DFT results

PdSbO$_4$ (Cmmm) was studied in r2SCAN, where its ferromagnetic stabilization energy relative to the lowest competing magnetic order equals -17 meV per magnetic atom.
Mn$_3$In$_3$TiSbO$_{12}$ (R3) was studied in r2SCAN+U, where its ferromagnetic stabilization energy relative to the lowest competing magnetic order equals -14 meV per magnetic atom.
Within r2SCAN+U, GaCrMo2O8 (Immm) is found to have a ferromagnetic stabilization energy relative to the lowest competing magnetic order of 2 meV per magnetic atom.
Within r2SCAN+U, La$_{12}$Mo$_{11}$O$_{36}$ (P$\bar{1}$) is found to have a ferromagnetic stabilization energy relative to the lowest competing magnetic order of -75 meV per magnetic atom.